Relaxed structures from a DFT study of Ge on P's site at the P core of the 30° Shockley partial in BP (F-43m)

They can include metastable forms and reference structures, such as a clean host or a free molecule. Learned potentials proposed many of the starting structures, and made any amorphous part.

The defect in the dipole's cell (B288GeP287, charge +1), relaxed in r2SCAN:
576
Lattice="17.1489 -15.7539 0.7958 16.2748 15.7539 -0.6512 0 0 12.8304" pbc="T T T"
P 10.006 7.54 -0.249
B 11.877 8.19 -0.158
B 22.996 8.191 -0.199
B 13.82 2.947 -0.051
P 13.771 4.913 -0.105
P 19.335 4.911 -0.086
B 15.625 5.563 -0.085
B 21.174 5.572 -0.128
P 15.607 7.529 -0.098
P 21.155 7.527 -0.138
B 17.461 8.178 -0.094
P 17.468 10.144 -0.072
P 11.893 10.167 -0.139
B 13.767 10.808 -0.081
B 19.317 10.793 -0.09
P 17.544 2.291 -0.016
B 19.379 2.949 -0.041
P 13.816 12.776 -0.015
P 19.349 12.759 -0.036
B 15.687 13.432 0.006
P 10.339 -0.347 0.139
P 15.793 -0.33 0.083
B 12.136 0.315 0.065
B 17.624 0.325 0.065
B 10.359 -2.333 0.242
B 21.472 -2.281 0.212
P 23.421 -5.549 0.36
B 8.584 -5.029 0.37
B 25.29 -4.865 0.449
P 8.568 -3.115 0.374
P 25.294 -2.862 0.406
P 6.72 -5.626 0.467
B 4.912 -2.338 0.578
B 27.21 -2.254 0.726
P 4.959 -0.336 0.716
B 3.166 0.333 0.778
P 32.965 -0.335 0.923
B 31.148 0.336 0.97
P 3.364 2.309 0.957
B 5.264 2.954 1.03
P 27.366 -0.285 1.089
P 5.307 4.923 1.1
B 27.603 3.022 1.229
P 27.622 4.964 1.259
B 7.189 5.551 1.255
B 9.07 8.212 1.322
P 9.168 2.254 1.433
P 25.771 2.393 1.411
P 10.971 4.914 1.421
B 23.937 5.608 1.373
P 23.924 7.55 1.378
B 11.012 2.951 1.486
B 22.145 2.966 1.503
P 16.559 4.908 1.529
P 22.107 4.926 1.464
B 12.829 5.57 1.48
B 18.404 5.559 1.518
P 12.816 7.539 1.462
P 18.384 7.52 1.506
B 14.677 8.186 1.501
B 20.227 8.169 1.478
P 20.226 10.122 1.496
P 14.69 10.154 1.525
B 16.55 10.803 1.54
B 20.409 0.332 1.641
P 14.763 2.289 1.579
P 20.318 2.297 1.564
B 16.607 2.944 1.577
P 16.592 12.77 1.601
B 18.446 13.427 1.591
B 16.825 -12.772 1.746
Ge 7.673 -0.525 1.664
P 13.029 -0.339 1.708
P 18.577 -0.328 1.672
P 24.077 -0.277 1.666
B 9.462 0.343 1.711
B 14.859 0.324 1.679
P 14.97 -13.433 1.757
P 16.871 -10.806 1.808
B 18.731 -10.154 1.824
P 18.748 -8.185 1.849
B 15.038 -7.53 1.844
P 15.022 -5.568 1.832
B 16.868 -4.914 1.822
P 11.284 -2.974 1.843
P 16.824 -2.949 1.775
B 13.113 -2.304 1.786
B 18.668 -2.294 1.773
B 13.189 -10.141 1.854
P 13.193 -8.184 1.872
B 20.611 -7.535 1.889
P 20.604 -5.563 1.871
B 11.321 -4.936 1.884
B 22.465 -4.902 1.93
P 22.433 -2.929 1.863
B 24.285 -2.234 1.922
P 24.355 -8.211 2.028
B 9.502 -7.565 1.967
P 9.491 -5.623 1.971
B 7.645 -2.515 1.978
B 25.763 0.535 1.988
P 26.233 -5.55 2.095
B 5.786 -4.991 2.095
P 5.812 -3.052 2.128
B 28.115 -4.921 2.249
P 28.155 -2.948 2.32
B 5.938 0.338 2.317
B 30.055 -2.313 2.39
P 2.265 -0.338 2.371
B 0.446 0.333 2.418
P 30.243 -0.334 2.557
B 28.463 0.337 2.638
P 6.197 2.269 2.638
P 28.516 2.331 2.78
B 8.128 2.868 2.937
P 8.133 4.869 2.902
B 26.703 5.614 2.883
B 24.843 3.113 2.978
P 24.843 5.014 2.972
B 10.006 5.551 2.99
P 10.005 7.541 2.959
B 23.002 8.18 3.01
P 11.965 2.28 3.138
P 23.058 2.333 3.113
P 13.769 4.911 3.103
P 19.339 4.91 3.122
B 15.623 5.562 3.124
B 21.18 5.569 3.08
P 15.607 7.529 3.11
P 21.158 7.525 3.07
B 11.876 8.191 3.051
B 17.46 8.178 3.113
P 17.469 10.145 3.135
P 11.891 10.17 3.072
B 13.764 10.809 3.13
B 19.32 10.794 3.116
B 23.094 0.353 3.217
P 17.55 2.29 3.191
B 13.815 2.944 3.161
B 19.386 2.947 3.166
P 13.81 12.778 3.199
P 19.358 12.761 3.167
B 15.68 13.432 3.219
P 17.729 -13.437 3.341
P 15.81 -0.33 3.288
P 21.306 -0.317 3.28
B 12.085 0.314 3.311
B 17.643 0.325 3.269
B 14.075 -12.762 3.384
B 19.6 -12.777 3.363
P 14.105 -10.8 3.44
P 19.653 -10.809 3.43
B 15.954 -10.148 3.421
P 15.964 -8.183 3.444
B 17.817 -7.532 3.448
P 17.804 -5.566 3.435
B 14.092 -4.919 3.436
P 14.05 -2.956 3.391
P 19.614 -2.948 3.401
B 10.351 -2.325 3.448
B 15.886 -2.296 3.367
B 21.461 -2.281 3.423
P 10.251 -0.36 3.359
B 21.527 -10.164 3.489
P 10.429 -8.202 3.547
P 21.547 -8.189 3.509
B 12.269 -7.537 3.487
P 12.253 -5.581 3.476
B 19.657 -4.914 3.456
B 23.418 -7.538 3.599
P 23.423 -5.55 3.567
B 8.564 -4.976 3.601
P 8.543 -3.024 3.584
P 25.306 -2.874 3.607
P 6.718 -5.625 3.675
B 25.295 -4.871 3.653
B 4.935 -2.346 3.772
B 27.234 -2.266 3.916
P 5.045 -0.36 3.893
B 25.799 0.53 3.876
B 3.224 0.323 3.981
P 27.478 -0.299 4.19
P 32.941 -0.335 4.153
B 31.119 0.336 4.204
P 3.374 2.306 4.162
B 5.266 2.958 4.231
P 5.308 4.926 4.309
B 27.618 3.026 4.407
P 25.794 2.388 4.479
P 27.628 4.966 4.458
B 7.19 5.552 4.46
B 9.069 8.214 4.531
P 9.116 2.232 4.64
P 10.956 4.897 4.629
B 23.936 5.608 4.607
P 23.925 7.548 4.603
B 10.989 2.921 4.695
B 22.14 2.967 4.722
P 16.561 4.909 4.735
P 22.105 4.927 4.68
B 12.821 5.559 4.688
B 18.406 5.561 4.725
P 12.811 7.532 4.669
P 18.385 7.523 4.713
B 14.675 8.18 4.709
B 20.23 8.173 4.685
P 14.689 10.149 4.732
P 20.228 10.128 4.704
B 16.55 10.8 4.747
P 24.182 -0.271 4.763
P 14.768 2.29 4.784
P 20.315 2.297 4.78
B 16.61 2.945 4.783
P 16.594 12.767 4.805
B 18.449 13.426 4.794
P 13.053 -0.339 4.902
P 18.567 -0.329 4.896
B 14.874 0.324 4.877
B 20.392 0.331 4.872
P 14.964 -13.433 4.972
B 16.82 -12.771 4.959
P 16.869 -10.805 5.018
B 18.73 -10.152 5.033
P 15.022 -5.568 5.041
B 16.868 -4.914 5.031
P 11.29 -2.977 5.041
P 16.823 -2.95 4.984
B 13.118 -2.305 4.989
B 18.666 -2.294 4.984
B 9.28 0.281 4.971
B 13.192 -10.138 5.059
P 13.194 -8.183 5.079
P 18.748 -8.183 5.057
B 15.039 -7.53 5.052
B 20.611 -7.532 5.097
P 20.606 -5.56 5.079
B 11.324 -4.939 5.086
B 22.47 -4.897 5.136
P 22.443 -2.921 5.067
B 24.308 -2.227 5.112
P 24.354 -8.21 5.236
B 9.504 -7.572 5.168
P 9.496 -5.634 5.165
P 26.23 -5.548 5.305
B 5.793 -4.984 5.304
P 5.796 -3.04 5.348
B 7.625 -2.435 5.251
B 28.109 -4.916 5.462
P 28.145 -2.939 5.536
B 5.905 0.315 5.548
B 30.038 -2.307 5.605
P 7.612 -0.538 5.646
P 2.28 -0.34 5.563
B 0.466 0.334 5.613
P 30.157 -0.323 5.793
P 6.188 2.275 5.848
B 28.312 0.359 5.876
P 28.47 2.336 5.993
B 8.122 2.877 6.15
P 8.127 4.874 6.112
B 26.709 5.602 6.09
B 24.905 2.961 6.178
P 24.875 4.933 6.175
B 10.003 5.549 6.199
P 10.004 7.538 6.166
B 22.996 8.19 6.217
P 11.969 2.279 6.34
P 23.084 2.313 6.314
P 13.769 4.91 6.31
P 19.336 4.912 6.33
B 15.623 5.562 6.331
B 21.174 5.572 6.288
P 15.607 7.528 6.317
P 21.156 7.527 6.278
B 11.876 8.189 6.257
B 17.46 8.178 6.321
P 17.466 10.143 6.343
P 11.892 10.166 6.276
B 13.766 10.807 6.334
B 19.316 10.792 6.325
B 23.228 0.357 6.399
P 17.545 2.29 6.4
B 13.818 2.944 6.365
B 19.38 2.949 6.375
P 13.814 12.776 6.401
P 19.341 12.757 6.378
B 15.685 13.432 6.422
P 17.735 -13.436 6.546
P 10.333 -0.365 6.55
P 15.797 -0.331 6.5
P 21.378 -0.319 6.468
B 12.129 0.315 6.486
B 17.626 0.325 6.481
B 14.052 -12.769 6.595
B 19.605 -12.776 6.567
P 14.097 -10.803 6.648
P 19.655 -10.809 6.636
B 15.949 -10.151 6.63
P 17.805 -5.565 6.643
B 14.09 -4.919 6.644
P 14.046 -2.956 6.6
P 19.62 -2.944 6.607
B 15.882 -2.297 6.576
B 21.472 -2.282 6.628
B 21.528 -10.163 6.697
P 15.963 -8.185 6.652
P 21.547 -8.188 6.717
B 12.267 -7.539 6.695
B 17.817 -7.532 6.656
P 12.25 -5.581 6.685
B 19.66 -4.912 6.663
B 10.367 -2.343 6.652
P 10.426 -8.205 6.756
B 23.418 -7.537 6.807
P 23.42 -5.548 6.776
B 8.581 -5.028 6.79
P 8.578 -3.114 6.783
P 25.294 -2.862 6.822
P 6.719 -5.627 6.881
B 25.29 -4.865 6.864
B 4.905 -2.346 6.985
B 27.209 -2.254 7.141
P 4.957 -0.349 7.119
B 3.171 0.335 7.201
P 32.958 -0.334 7.34
B 31.144 0.336 7.387
P 3.364 2.312 7.375
B 5.265 2.952 7.447
P 27.366 -0.285 7.504
P 5.306 4.924 7.518
B 27.603 3.02 7.645
P 27.623 4.962 7.675
B 7.189 5.553 7.671
B 9.069 8.212 7.737
P 9.143 2.241 7.841
P 25.771 2.393 7.827
P 10.961 4.902 7.836
B 23.937 5.608 7.788
P 23.925 7.549 7.794
B 11.002 2.93 7.901
B 22.145 2.967 7.919
P 16.56 4.909 7.944
P 22.107 4.926 7.879
B 12.824 5.562 7.895
B 18.406 5.562 7.933
P 12.812 7.534 7.877
P 18.386 7.524 7.921
B 14.675 8.183 7.917
B 20.232 8.175 7.893
P 20.231 10.132 7.91
P 14.688 10.152 7.94
P 7.673 -0.542 8.007
P 14.763 2.289 7.993
P 20.319 2.297 7.979
B 16.607 2.944 7.991
B 16.549 10.802 7.956
P 16.59 12.769 8.016
B 18.445 13.427 8.006
P 13.029 -0.34 8.122
P 18.579 -0.328 8.087
P 24.077 -0.277 8.081
B 9.385 0.291 8.121
B 14.859 0.324 8.093
B 20.41 0.332 8.057
P 14.968 -13.433 8.173
B 16.823 -12.771 8.162
P 16.87 -10.805 8.224
B 18.73 -10.153 8.24
P 15.023 -5.569 8.248
B 16.869 -4.914 8.238
P 16.824 -2.949 8.19
B 13.114 -2.305 8.2
B 18.669 -2.294 8.188
B 13.189 -10.141 8.27
P 13.193 -8.184 8.288
P 18.748 -8.185 8.264
B 15.039 -7.53 8.259
B 20.61 -7.534 8.306
P 20.603 -5.562 8.287
B 11.322 -4.938 8.299
B 22.464 -4.902 8.346
P 11.288 -2.977 8.26
P 22.432 -2.929 8.279
B 24.284 -2.234 8.337
P 24.354 -8.21 8.444
B 9.502 -7.566 8.381
P 9.492 -5.625 8.386
B 7.65 -2.438 8.375
B 25.763 0.534 8.404
P 26.233 -5.55 8.51
B 5.799 -4.979 8.508
P 5.81 -3.033 8.541
B 28.115 -4.922 8.665
P 28.154 -2.948 8.735
B 6.024 0.296 8.693
B 30.054 -2.313 8.805
P 2.261 -0.339 8.785
B 0.443 0.333 8.831
P 30.24 -0.334 8.973
P 6.215 2.259 9.044
B 28.461 0.337 9.055
P 28.515 2.331 9.196
P 8.133 4.87 9.317
B 26.703 5.614 9.297
B 8.134 2.868 9.356
B 24.843 3.113 9.394
P 24.843 5.014 9.387
B 10.005 5.55 9.406
P 10.005 7.539 9.374
B 23.003 8.183 9.424
P 23.059 2.333 9.528
P 13.767 4.91 9.518
P 19.34 4.911 9.536
B 15.622 5.562 9.538
B 21.18 5.57 9.494
P 15.607 7.528 9.524
P 21.159 7.527 9.485
B 11.875 8.19 9.466
B 17.461 8.179 9.528
P 17.47 10.145 9.55
P 11.891 10.169 9.487
B 13.764 10.809 9.545
B 19.322 10.796 9.531
B 23.094 0.354 9.633
P 11.961 2.278 9.552
P 17.551 2.291 9.606
B 13.813 2.943 9.573
B 19.387 2.948 9.581
P 13.81 12.777 9.614
P 19.359 12.762 9.582
B 15.68 13.432 9.635
P 15.811 -0.33 9.701
P 21.306 -0.317 9.696
B 12.073 0.314 9.711
B 17.643 0.326 9.682
P 17.728 -13.436 9.757
B 14.074 -12.762 9.8
B 19.6 -12.775 9.78
P 19.653 -10.809 9.846
B 15.953 -10.148 9.837
P 14.049 -2.956 9.807
P 19.614 -2.948 9.817
B 15.886 -2.296 9.782
B 21.461 -2.28 9.838
P 10.239 -0.368 9.78
P 14.105 -10.8 9.855
B 21.527 -10.166 9.906
P 15.964 -8.183 9.859
P 21.547 -8.189 9.925
B 12.269 -7.536 9.902
B 17.817 -7.531 9.864
P 12.254 -5.58 9.893
P 17.804 -5.566 9.851
B 14.092 -4.919 9.851
B 19.657 -4.913 9.872
B 10.352 -2.328 9.863
P 10.429 -8.202 9.962
B 23.418 -7.538 10.016
P 23.422 -5.55 9.983
B 8.559 -4.965 10
P 8.539 -3.006 9.999
P 25.306 -2.874 10.022
P 6.719 -5.62 10.091
B 25.295 -4.87 10.069
B 4.937 -2.344 10.191
B 27.233 -2.266 10.332
P 5.069 -0.364 10.302
B 25.799 0.53 10.292
B 3.239 0.324 10.375
P 27.477 -0.3 10.606
P 32.94 -0.335 10.567
B 31.118 0.336 10.619
P 3.377 2.304 10.574
B 5.275 2.941 10.647
P 5.312 4.917 10.72
B 27.617 3.027 10.823
P 25.794 2.388 10.894
P 27.627 4.967 10.874
B 7.192 5.549 10.877
B 9.069 8.213 10.946
P 10.958 4.898 11.045
B 23.936 5.609 11.021
P 23.925 7.55 11.018
P 9.123 2.231 11.058
B 10.992 2.924 11.111
B 22.14 2.968 11.137
P 16.561 4.91 11.15
P 22.105 4.928 11.095
B 12.822 5.56 11.102
B 18.406 5.562 11.139
P 12.812 7.532 11.084
P 18.386 7.523 11.128
B 14.676 8.181 11.124
B 20.231 8.174 11.1
P 20.23 10.13 11.12
P 14.69 10.15 11.146
P 24.182 -0.271 11.179
P 14.767 2.29 11.197
P 20.315 2.297 11.195
B 16.609 2.945 11.197
B 16.551 10.801 11.162
P 16.597 12.768 11.22
B 18.453 13.426 11.209
P 13.048 -0.337 11.31
P 18.567 -0.328 11.311
B 14.871 0.325 11.285
B 20.391 0.332 11.287
P 14.963 -13.433 11.387
B 16.82 -12.771 11.374
P 16.869 -10.805 11.433
B 18.73 -10.152 11.449
B 16.867 -4.914 11.446
P 16.822 -2.949 11.4
B 13.115 -2.303 11.403
B 18.665 -2.294 11.399
B 9.286 0.283 11.378
B 13.191 -10.138 11.474
P 13.194 -8.183 11.495
P 18.748 -8.183 11.472
B 15.039 -7.529 11.467
B 20.611 -7.532 11.513
P 15.022 -5.568 11.456
P 20.606 -5.559 11.494
B 11.322 -4.936 11.501
P 11.286 -2.973 11.464
P 22.443 -2.92 11.482
B 24.308 -2.226 11.528
B 9.502 -7.567 11.577
P 9.493 -5.627 11.574
B 22.47 -4.897 11.552
P 24.355 -8.212 11.651
P 26.23 -5.548 11.72
B 5.794 -4.979 11.72
B 7.63 -2.43 11.661
P 5.802 -3.034 11.767
B 28.11 -4.916 11.877
P 28.145 -2.939 11.951
B 30.039 -2.307 12.02
P 7.63 -0.535 12.049
P 2.291 -0.34 11.97
B 0.472 0.333 12.02
B 5.916 0.311 11.958
P 30.158 -0.323 12.208
B 28.313 0.359 12.292
P 6.197 2.267 12.268
P 28.471 2.337 12.408
P 8.132 4.871 12.528
B 26.708 5.605 12.504
B 8.132 2.874 12.571
B 24.905 2.962 12.593
P 24.874 4.935 12.59
B 10.006 5.552 12.614
P 23.084 2.313 12.729
B 23.228 0.357 12.814
P 11.972 2.282 12.757
P 21.378 -0.318 12.883
P 17.737 -13.437 12.959
B 14.053 -12.769 13.011
B 19.606 -12.778 12.981
P 19.656 -10.81 13.05
B 15.949 -10.151 13.045
P 14.044 -2.954 13.015
P 19.62 -2.944 13.022
B 15.881 -2.296 12.991
P 14.097 -10.803 13.064
B 21.529 -10.167 13.109
P 15.963 -8.184 13.067
P 21.548 -8.19 13.13
B 12.266 -7.537 13.11
B 17.817 -7.532 13.071
P 12.248 -5.579 13.101
P 17.805 -5.565 13.058
B 14.088 -4.918 13.059
B 19.66 -4.911 13.078
P 10.424 -8.2 13.169
B 23.418 -7.538 13.222
